Computed values

Calculations on three-reactant thermal ALD of molybdenum on the Mo(110) facet, with a MoO2Cl2 dose, then an O2 dose, then a CH3OH dose (doses: 10 Pa for 2 s then 100 Pa for 10 s then 100 Pa for 10 s, with 5 s purges) with a mean-field microkinetic model on RPBE//rev-vdW-DF2 (worse than guessing on published processes) (remark: this model missed its lab check; saturation is unsure, as dense layers rebuild the surface; no growth of Mo, with solid Mo4O11 favoured; that may be false, as this functional puts deposition too far uphill) yield a net Mo deposition per ALD cycle at 100 °C of 0.00 atoms/nm², a net Mo deposition per ALD cycle at 200 °C of 0.00 atoms/nm², a net Mo deposition per ALD cycle at 300 °C of 0.00 atoms/nm² and a net Mo deposition per ALD cycle at 400 °C of 0.00 atoms/nm².